ZnSiN2 [P-6m2] by DFT-LDA -> density of electronic states g(E) within roughly 0.2 eV on either side of the Fermi level 0.270 states/eV per atom
Ge2InSbTe5 [P3m1] by rVV10 -> density of electronic states g(E) within roughly 0.2 eV on either side of the Fermi level 0.345 states/eV per atom
ordered Sn0.4Ge0.3Si0.3 [#44], uniaxial [001] strain of +1.5% by GGA-PBEsol -> density of electronic states g(E) within roughly 0.2 eV on either side of the Fermi level 0.090 states/eV per atom
WNb2TaB4 [#160] by GGA-PBE -> density of electronic states g(E) within roughly 0.2 eV on either side of the Fermi level 0.268 states/eV per atom